Q: What does r²SCAN ΔSCF on r²SCAN+rVV10 geometries give for an O atom (bonded to 3 Al of the surface) of adsorbed atomic O on bare (111)-oriented aluminum surface (coverage 0.91 per nm²) (remark: its lab check passed, but had no case like this)?
A: The O 1s BE (vs. EF, one-point calibration to experiment) is 530.90 eV.